monoclinic ZrO2 (P21/c), Cl on O's site next to Y on Zr's site, charge -1, spin 1/2, on the O site with 3 Zr at a mean 2.09 Å, about C1 symmetry, nucleus: Zr with 7 O at 2.00 to 2.34 Å, 3.29 Å from the atom with the most spin
functional: DD-PBE0 on HSE06 geometries
remark: hardly checked against measurements for such a metal; much of the isotropic part may be the PAW potential's error; the isotropic part is numerically unsure by about 3 MHz; the orbital term is left out, and may be large; the isotropic part lacks core polarization
isotropic hyperfine parameter a for zirconium-91: 4.47 MHz

ordered Hf0.5Zr0.5O2 (Pc, No. 7), pair made of substitutional Ga on the Hf site and substitutional Ga on the Hf site, polar orthorhombic phase, Hf and Zr in alternate (001) planes, charge -1, spin 1/2, about C1 symmetry, nucleus: Zr with 7 O at 2.03 to 2.29 Å, 2.19 Å from the atom with the most spin
functional: HSE06 hybrid DFT
remark: this charge is never the stable one; the isotropic part is numerically unsure by about 3 MHz; the isotropic part lacks core polarization
isotropic hyperfine parameter a for zirconium-91: 7.18 MHz